{"formula": "Bi2Sn3Se6", "sg": "R-3m", "xc": "r2SCAN+rVV10 shifted to the HSE06 gap", "refractive index at long wavelengths": 5.10, "electronic permittivity": 26.0, "refractive index at 589 nm": 5.56, "birefringence at long wavelengths": 0.172, "birefringence at 589 nm": 0.798, "onset of direct absorption at 1 per μm [eV]": 0.59}